{"formula": "Ag on Pd's site beside a vacancy of Se in free-standing monolayer PdSe2 (pentagonal)", "xc": "HSE", "remark": "a charge is only barely stable; such values missed their lab check", "ε(0/+1) − E_v [eV]": 0.03, "E_c − ε(0/+1) [eV]": 2.18, "position of the +1/0 defect transition level relative to E_vac [eV]": -5.94}
{"formula": "gaseous 1-isopropylcyclopentadiene (iPrCpH)", "case": "C atom (bonded to H and 2 C; C-C 1.35 to 1.46 Å; the lower in binding energy of 2 such), isolated molecule", "xc": "HSE06 ΔSCF on r2SCAN+rVV10 geometries", "E_B(C 1s) (E_vac = 0, calibrated to one experimental line) [eV]": 289.84, "ΔBE(C 1s) vs. gas-phase CH4 (reference C bonded to 4 H) [eV]": -1.00}
{"formula": "model native oxide of Mo: a-MoO3, 4.1 OH nm⁻²", "case": "reaction Hf(OiPr)4 → Hf(OiPr)3* + OiPr* (Hf(OiPr)4 = tetraisopropoxohafnium), 1.46 nm² supercell", "xc": "optB88-vdW//r2SCAN+rVV10", "remark": "not checked against measurements; one patch of a glass that a learned potential made", "energy of the adsorbed products relative to the separated reactants [eV]": -2.36}
{"formula": "antipolar ZrO2 (orthorhombic, Pbca, No. 61) with cation-site occupancies of 6.25% Al and 6.25% Ga and a compensating O-site vacancy fraction of 3.12%", "case": "σ = 0, single SQS configuration, Zr28Al2Ga2O62", "xc": "LDA", "remark": "not checked against measurements; the polar phase is strongly distorted", "total energy difference with respect to the polar Pca2_1 polymorph [meV per formula unit]": 17.9}
{"formula": "self-trapped holes (a peroxide at charge +2) in amorphous InGaZnO4 (cooled at 270 K/ps)", "case": "on atoms within a few Å of an O site at the top of the valence band, originally bonded to Ga at 1.82 Å, Zn at 1.86 Å, In at 2.24 Å, Fermi level at the conduction band minimum, against the perfect film", "xc": "HISS", "remark": "a learned potential made the glass; not checked against measurements, and a related check on crystals missed; one site in one model", "formation energy in charge state +2 [eV]": 4.64}
{"formula": "EtOH adsorbed on hydroxylated β-Ga2O3(010), with 5.8 terminal OH and 5.8 bridging OH per nm²", "case": "molecular adsorption, coverage 0.73 nm⁻²", "xc": "r2SCAN+rVV10", "E_def(surface) [eV]": 0.35, "deformation energy of the adsorbate [eV]": 0.05, "interaction energy of the deformed adsorbate and surface [eV]": -1.52, "E_ads,nl (nonlocal dispersion part of the adsorption energy) [eV]": -0.31}
{"formula": "zinc-blende GaP", "sg": "F-43m", "case": "C on Ga's site, charge +1", "xc": "GGA-PBEsol", "d_C–P (4 nearest P) [Å]": 1.98, "k_stretch(C–P) for the 4 nearest P atoms [eV/Å²]": 4.3}
{"formula": "on Ru(0001), the step BHOC(CH3)(CHC(CH3)(O))(a) → acac(a) + BH(a)", "case": "acac: acetylacetonate", "xc": "rev-vdW-DF2", "length of the breaking B-O bond in the transition state [Å]": 2.04, "TS imaginary mode frequency with a frozen slab (absolute value) [1/cm]": 238, "net Bader charge of the adsorbate at the transition state [e]": -0.71, "ΔZPE‡ (forward) [eV]": -0.08}
{"formula": "polar orthorhombic (Pca21) HfO2 with In on 12.5% of the cation sites and compensating vacancies on 3.12% of the O sites", "case": "stress-free, one quasi-random Hf28In4O62 cell, single domain, axis 1 the long one and 3 along the polarization as counted from fluorite", "xc": "HSE", "remark": "not checked against measurements", "d33 [pm/V]": -1.6, "d31 [pm/V]": -4.4, "d32 [pm/V]": -1.0, "d15 [pm/V]": -3.1, "d24 [pm/V]": 6.3, "effective d33,f of a film clamped by its substrate, along c [pm/V]": -3.03}
{"formula": "gas-phase reaction ZnCl → Zn + Cl", "xc": "PBE0-D3(BJ)", "r(Zn-Cl), leaving ligand, reactant geometry [Å]": 2.141, "overall Wiberg-Mayer bond order between the leaving ligand and the rest of the complex": 0.50, "relaxed force constant of the breaking bond [N/m]": 191, "Q_Bader(L), L = leaving ligand, reactant geometry [e]": -0.58, "vertical electronic dissociation energy (unrelaxed fragments) [kJ/mol]": 223}
{"formula": "Al(CH3)3Br* dissociation to Al(CH3)3* + Br* on the Al3Sc(111) surface exposing both Al and Sc", "xc": "r2SCAN+rVV10//rev-vdW-DF2", "remark": "this method puts whole depositions too far uphill; an adsorbate has partly split", "reaction energy relative to isolated adsorbed species, without coadsorbate interactions [eV]": -0.45}
{"formula": "Ni substituting for Al at the coincidence interface of NiAl(110) with two sheets of graphene", "case": "a single antisite per 1.04 nm², commensurate at 9:20 surface unit cells, relative rotation 30°, graphene under 0.8% and -1.2% strain", "xc": "r2SCAN+rVV10", "remark": "not checked against measurements; an idealized interface, with no sites tried inside the graphene", "free-surface segregation energy in NiAl, antisite on the NiAl fracture surface, referenced to a bulk substitutional site (negative if bound) [eV]": 0.05}
{"formula": "H-covered Si(100) at 5.1 H atoms/nm², starting from the clean p(2×2) buckled-dimer surface", "case": "reaction 1/2 H2(g) → H(surface), 1.18 nm² surface cell", "xc": "RPBE//r2SCAN+rVV10", "remark": "r2SCAN+rVV10 missed its lab check on metals", "mean differential reaction energy over the range from zero to this coverage [eV]": -0.87, "mean reaction energy between 3.4 nm⁻² and this coverage [eV]": -0.88}
{"formula": "gas-phase dissociative ionization e⁻ + MeN=CH2 → H2CN + CH3⁺ + 2 e⁻", "case": "parent molecule: N-methylmethanimine", "xc": "B2GP-PLYP-D3(BJ)//ωB97X-D3(BJ)", "remark": "this method's mean absolute error is over its lab check's limit", "E_th (thermochemical, 0 K) [eV]": 12.79}
{"formula": "gas-phase electron-impact dissociative ionization PtOCl + e⁻ → Cl⁺ + PtO + 2e⁻", "xc": "CCSD(T)//ωB97X-D3(BJ)", "remark": "not checked against measurements; some of this molecule's thresholds have a large triples correction; a ground state's spin is unsure", "E_th (thermochemical, 0 K) [eV]": 16.20}
{"formula": "rocksalt-ZrN(001)/fcc-Ir(111) interface", "case": "stacking from bottom to top, 3:5 coincidence cell, strain ≤ 1.3%, close-packed rows rotated by 14° from one crystal to the next", "xc": "r²SCAN", "remark": "an idealized interface", "interlayer spacing (between the lower ZrN and the upper Ir) [Å]": 2.70, "shortest distance from N atoms in the lower ZrN to atoms of the upper Ir slab [Å]": 3.20, "shortest distance from Zr atoms in the lower ZrN to atoms of the upper Ir slab [Å]": 2.70}
{"formula": "Cu", "sg": "Fm-3m", "case": "Pt on Cu's site", "xc": "LAK + defect scattering theory", "remark": "spin-orbit coupling would change it", "Δρ_0/c in the dilute limit [μΩ cm per at.%]": 1.59}
{"formula": "HF2⁻-induced Si–Si bond breaking in water at a Si(OH)-Si vertex of the H-passivated Si10 cage mimicking Si(111)", "case": "3 added explicit waters, c(etchant) = 1 mol/L, along the associative path", "xc": "B3LYP-D4/C-PCM", "remark": "this method missed its lab check", "Gibbs free energy rise ΔG (25 °C, between the two barrier-defining points of ωB97M-V) [kJ/mol]": 84.9}
{"formula": "prereaction complex for Al(CH3)3(g) + Si(NH2)(OSiH3)3(g) → Al(CH3)2(NH2)(g) + Si(CH3)(OSiH3)3(g)", "case": "singlet; second reactant: a molecular model of an amino group on oxide; surface modeled: silicon oxynitride", "xc": "PBE0-D3(BJ)//ωB97X-D3(BJ)", "remark": "not checked against measurements", "relative enthalpy at 298 K (vs. separated reactants) [kJ/mol]": -91.5}
{"formula": "gaseous V(O)Me⁺", "case": "doublet, cation of: methyloxovanadium", "xc": "ωB97X-D3(BJ)", "internuclear separation R(V–O) [Å]": 1.519, "internuclear separation R(V–C) [Å]": 1.971, "C–V–O valence angle [degrees]": 109}
{"formula": "α-quartz silicon(IV) oxide", "sg": "P3_221", "case": "Cu in an interstitial position (Cu_i), charge +2, spin 1/2, about C1 symmetry, nucleus: Si with 4 O at 1.57 to 1.69 Å, 2.76 Å from the atom with the most spin, the lower in isotropic coupling's size of 2 such", "xc": "DD-PBE0 on HSE06 geometries", "remark": "the isotropic part lacks core polarization", "isotropic ²⁹Si hyperfine parameter A_iso [MHz]": 2.79, "²⁹Si anisotropic hyperfine parameter b (with A∥ = a + 2b) [MHz]": -0.57}
{"formula": "gas-phase reaction SiEt4 + NH3 → SiEt3(NH2) + C2H6", "xc": "ωB97M-V//PBE0-D3(BJ)", "molar enthalpy of reaction, Δ_rH_m, at 298 K [kJ/mol]": -58.1, "ΔG_rxn at 298 K and 1 bar [kJ/mol]": -65, "ΔG_rxn at 500 K and 1 bar [kJ/mol]": -71, "ΔG_rxn at 700 K and 1 bar [kJ/mol]": -77}
{"formula": "amorphous Al2O3 with 7.2 OH per nm²", "case": "reaction O-[C4H12NSi]* + HfCl4 → O-HfCl3* + [C4H12NSi]Cl at a full inhibitor layer of bis(dimethylamino)dimethylsilane (bound by SiMe2(NMe2)2 + H* → SiC4H12N* + C2H7N; 1.8 per nm²), less one molecule per cell,, 1.11 nm² cell", "xc": "r2SCAN+rVV10", "remark": "not checked against measurements; an unconfirmed saddle; one patch of a glass that a learned potential made; the slab has a lower form", "transition-state energy relative to the separated reactants [eV]": 0.00, "activation barrier from the adsorbed state [eV]": 2.67}
{"formula": "rutile GeO2", "sg": "P42/mnm", "case": "vacancy of O next to a vacancy of O, charge +2, atom: O with 3 Ge at 1.76 to 1.87 Å, 3.9 Å from the defect", "xc": "HSE06 ΔSCF on r2SCAN geometries", "remark": "such values missed their lab check", "O 1s core-level binding energy shift from the defect-free crystal [eV]": 1.17}